tetragonal SnPt4Pd4 (I4/mmm) by optPBE-vdW => D(E) averaged from about 0.4 eV below to about 0.4 eV above EF 1.097 states/eV per atom, energy relative to the composition-weighted average of Pd8Sn and Pt8Sn in their I4/mmm forms 7.039 meV/atom
orthorhombic AgCa2Si3 (Fmmm) by rev-vdW-DF2 => D(E) averaged from about 0.4 eV below to about 0.4 eV above EF 0.235 states/eV per atom
NiSn4 (P4/nbm), Al substituting for Sn, 12.5% Al by HISS (remark: doubtful: this method may have relaxed the cell to another structure than the given one) => D(E) averaged from about 0.4 eV below to about 0.4 eV above EF 0.306 states/eV per atom
hexagonal Ni7Cr (P-6m2), Pd_Ni (site 3 of 3), site fraction 1/21 by DFT (PBEsol) => D(E) averaged from about 0.4 eV below to about 0.4 eV above EF 1.775 states/eV per atom, spin polarization near the Fermi level 3.46 %, maximum local spin moment 1.240 Bohr magnetons
trigonal Ti2NbSi3C6 (P3m1) by AM05 => D(E) averaged from about 0.4 eV below to about 0.4 eV above EF 0.252 states/eV per atom
Ca5In2 (C2/c), neutral In vacancy, 28-atom cell by r2SCAN meta-GGA => D(E) averaged from about 0.4 eV below to about 0.4 eV above EF 0.564 states/eV per atom
Co3Pd (P4/mmm), neutral Co vacancy (next to 8 Co and 4 Pd), 32-atom cell by r2SCAN+rVV10 => D(E) averaged from about 0.4 eV below to about 0.4 eV above EF 0.814 states/eV per atom, spin polarization near the Fermi level -64.25 %, total magnetization of the cell 46.63 Bohr magnetons, maximum local spin moment 2.105 Bohr magnetons
LaPt3Sb (I4mm), neutral Pt vacancy (9-fold site), 25-atom cell by optPBE-vdW => D(E) averaged from about 0.4 eV below to about 0.4 eV above EF 0.584 states/eV per atom
monoclinic Ti2NbTe6 (C2/m) by r2SCAN+rVV10 => D(E) averaged from about 0.4 eV below to about 0.4 eV above EF 0.546 states/eV per atom
tetragonal Ga2In6Sr (P4/mmm), Tl_Ga, site fraction 1/8 by HISS => D(E) averaged from about 0.4 eV below to about 0.4 eV above EF 0.369 states/eV per atom
Zr4O (R-3), neutral Zr vacancy (14-fold site), 30-atom cell by HSE06 hybrid DFT => D(E) averaged from about 0.4 eV below to about 0.4 eV above EF 0.506 states/eV per atom
monoclinic Mo6WNb3 (P21/m) by DFT (PBEsol) => D(E) averaged from about 0.4 eV below to about 0.4 eV above EF 0.523 states/eV per atom